Computed values

* orthorhombic CdHg3S4 (Pmn21), Au-on-Cd substitution, 1 in 4: r²SCAN energy of substitution 2.47 eV
* hexagonal La2AsSb(11-20) slab (P63/mmc), 11.0 Å film: r²SCAN mean nearest-neighbour distance 3.041 Å, film thickness t from the outermost nuclear positions 8.968 Å, shortest interatomic distance 2.966 Å